DFT results

| compound | system | theory | remark | result |
|---|---|---|---|---|
| amorphous SiO_x network with stoichiometry x = 1.5 (represented by Si44O66) | reaction Si-O + H2O → Si-OH + H-O of one molecule with one Si-O bond, for one representative 1.63 Å Si–O bond, attacked Si coordinated by 4 O, leaving O by 2 Si, Si–O–Si angle 156° | PBE0-D3(BJ) on r2SCAN+rVV10 geometries | the same calculation in r2SCAN+rVV10 missed its lab check on reaction energies; the glass is a bond-switching model | E(product) − E(empty glass) − E(free molecule) 0.48 eV |
| reaction Mo(N(CH3)2)3(NH2)* → Mo(N(CH3)2)3* + NH2* on Mo/N-terminated β-Mo2N(001) | - | rev-vdW-DF2 | this method puts whole depositions too far uphill | surface reaction energy ΔE, each adsorbate in its own cell -0.35 eV |
| hydrogen-passivated (2×1) reconstruction of the silicon (001) surface, outside the reaction site | reaction SiH2CH3* + H* → SiH2* + CH4(g) (elimination from an adsorbed fragment; the group's CH3 leaves with the other site's H) at neighbouring atoms of two dimers in one row (Si-SiH2CH3 and Si-H), surface cell area 2.36 nm² | rev-vdW-DF2//r2SCAN+rVV10 | not checked against measurements; the path's product lies well above the lowest | reaction energy with products at infinite separation 2.38 eV; reaction energy to the adsorbed products, before desorption 2.24 eV; desorption energy of the gaseous product 0.13 eV |
| the reaction CH3* → CH2* + H* on Rh(111) precovered with 7.9 CH3 per nm² | 1.01 nm² cell | optB88-vdW//rev-vdW-DF2 | not checked against measurements; the layer rearranges into a higher form than its reference, and a lower one may exist; the search may have missed a lower arrangement of the layer | surface reaction energy ΔE, each adsorbate in its own cell 0.28 eV |
| bare anatase TiO2(001) | etch step F2(g) → F (on 1 O and 2 Ti) + F (on 1 Ti) (F2 breaking its F-F bond), 1.28 nm² cell | rev-vdW-DF2//r2SCAN+rVV10 | not checked against measurements | reaction energy relative to the separated reactants -3.28 eV |
| H/Si(001)-(2×1) | reaction BH3(g) + H* → BH2* + H2(g) (exchange with a surface group; the two bonds swap partners) at a surface Ge atom next to Ge, surface cell area 2.36 nm² | r2SCAN+rVV10 | not checked against measurements | reaction energy from separated reactants to separated products -0.28 eV |
| reaction H2* + Cl* → HCl* + H* on Ir(111) precovered with 5.8 I per nm² | 1.03 nm² surface supercell | rev-vdW-DF2 | not checked against measurements; an adsorbed state may be short-lived; only a state on top of the layer, and a chemisorbed one may have been missed | surface reaction energy ΔE, each adsorbate in its own cell -0.03 eV |
| H-terminated GaN(0001) apart from the reaction site | reaction In(CH3)3(g) + NH2* → NH(In(CH3)2)* + CH4(g) (exchange with a surface group; the two bonds swap partners) at a surface Ga atom, H adatoms at 0.75 per surface atom, one of them on an adjacent Ga, 1.05 nm² cell | HSE06-D3(BJ)//r2SCAN+rVV10 | not checked against measurements; the surface rearranged as it relaxed | reaction energy from separated reactants to separated products -0.98 eV; energy of the adsorbed products relative to the separated reactants, before desorption -1.31 eV; desorption energy of the gaseous product 0.34 eV |
| amorphous Al2O3 surface with an OH density of 7.2 nm⁻² | reaction O-[C3H9Si]* + Hf(NMe2)4 → O-Hf(NMe2)3* + [C3H9Si]NMe2 (Hf(NMe2)4 = tetrakis(dimethylamido)hafnium) at a full inhibitor layer of (dimethylamino)trimethylsilane (bound by SiMe3(NMe2) + H* → SiC3H9* + C2H7N; 2.7 per nm²), 1.11 nm² surface unit cell | HSE06-D3(BJ)//r2SCAN+rVV10 | not checked against measurements; one patch of a glass that a learned potential made; the slab has a lower form | reaction energy to the adsorbed products, relative to the separated reactants 0.13 eV; reaction energy from the separated reactants to the separated products -0.26 eV |
| SiClN(CH3)2* → N(CH3)2* + SiCl* step on the Si-terminated ZrSi2(021) slab (bulk axes ordered c < a < b) | - | RPBE//rev-vdW-DF2 | not checked against measurements | surface reaction energy ΔE, each adsorbate in its own cell -0.82 eV |
| the reaction CHNH* → CNH* + H* on Sc/Si-terminated ScSi(010) (axes c < a < b) | - | r2SCAN+rVV10//rev-vdW-DF2 | not checked against measurements | surface reaction energy ΔE, each adsorbate in its own cell 0.01 eV |
| elementary step SiH2OH* + * → SiHOH* + H* on W(110) | - | RPBE//rev-vdW-DF2 | not checked against measurements | surface reaction energy ΔE, each adsorbate in its own cell -0.42 eV |
| surface reaction CH3NH* → CH2NH* + H* on the Si-terminated IrSi(011) surface (axes b < a < c) | - | optB88-vdW//rev-vdW-DF2 | not checked against measurements | surface reaction energy ΔE, each adsorbate in its own cell 0.55 eV |
| cyclo[CH(SiH2)CHCHCHCH]* → C5H5* + SiH2* on the Si-terminated PtSi(011) surface (b < a < c) | - | optB88-vdW//rev-vdW-DF2 | not checked against measurements | surface reaction energy ΔE, each adsorbate in its own cell 0.63 eV |
| Cu2O(100) with 5.6 bridging OH per nm² (a model of copper's native oxide) | reaction O-H* + Hf(OtBu)4 → O-Hf(OtBu)3* + tBuOH (Hf(OtBu)4 = tetrakis(tert-butoxo)hafnium), 1.43 nm² cell | HSE06-D3(BJ)//r2SCAN+rVV10 | not checked against measurements | reaction energy to the adsorbed products, relative to the separated reactants -1.95 eV; reaction energy from the separated reactants to the separated products -1.22 eV; energy of the separated products relative to the separated reactants, with surface annealing -1.40 eV; desorption energy of the gaseous by-product 0.73 eV |
| NH2/NH-terminated amorphous Si3N4 (4.3 NH2/nm², 4.3 NH/nm²) | reaction [C5H7O2]* + Hf(NO3)4 → NO3* + [C5H7O2]Hf(NO3)3 at a full inhibitor layer of acetylacetone (enol) (bound by Hacac + NH2* → C5H7O2* + NH3; 3.4 per nm²), less one molecule per cell,, 1.16 nm² surface unit cell | optB88-vdW//r2SCAN+rVV10 | not checked against measurements; its edge-sharing tetrahedra may be unusually reactive; one patch of a glass that a learned potential made; the separated products may be too high; the slab has a lower form | reaction energy from the separated reactants to the separated products -0.41 eV |